First-principles data

1. ZrTiPt2Si2 (zirconium titanium platinum silicide) (P-4m2, No. 115), neutral zirconium on the titanium site, 48-atom cell: DSH computed largest energy gap near the Fermi level 1.558 eV, computed energy gap between occupied and unoccupied states 1.558 eV
2. VInO4-I: mBEEF computed largest energy gap near the Fermi level 3.434 eV, computed energy gap between occupied and unoccupied states 3.434 eV